First-principles data

| Formula | Symmetry | Case | Functional | Remark | Result |
|---|---|---|---|---|---|
| orthorhombic PtAu$_3$ | Pmmm | - | HSE06 | doubtful: it includes the strain energy of another functional's geometry | ΔE$_f$ 0.0 eV per atom |
| Mo₂NbReS₈ | Pmm2 | neutral interstitial Mo (Moᵢ), 24-atom cell | EV93 | doubtful: the cells may differ in a second way, such as a distortion that only some of them made, so their differences needn't come from the stated change | average DOS within approximately ±0.4 eV of the Fermi level 0.348 states/eV per atom |